{"compound": "Ia-3 phase of In2O3 with lanthanum incorporated at 1.56% of its indium sites (4.8×10²⁰ dopants per cm³)", "system": "periodic array of neutral dopants, site beside 6 O, at the undoped r2SCAN lattice, site symmetry 2", "method": "DFT-r2SCAN", "remark": "not checked against measurements; another form is close in energy, and other methods may prefer it", "dopant lattice expansion coefficient β = (Δa/a)/N [Å³]": 4.03, "calculated lattice-strain contribution to the doping-induced band gap change [eV]": -0.033}